First-principles data

According to DFT-HSE06, MgZn₄CdHg₄Se₄Te₆ [P1, no. 1] (remark: doubtful: it includes the strain energy of another functional's geometry) has a ΔE_mix vs. P1 Zn₂CdHg₂Se₂Te₃ and P1 MgZn₂Hg₂Se₂Te₃ of -2.716 meV atom⁻¹.